Zr₄AuAg (space group P4/mmm) was studied in PET-OMat-S (machine-learned potential), where its volume equals 21.4 Å3/atom.

Within DFT-PBEsol, CaCu₂Al (space group R3m) is found to have a volume of 19.3 Å3/atom.

Pd2Au2Al (space group I4/mmm) was studied in DFT-PBEsol, where its volume equals 15.3 Å3/atom.

Within PET-OMAD-S (machine-learned potential), Sr₂InAu₃Ge₄ (space group P-4m2) is found to have a volume of 21.6 Å3/atom.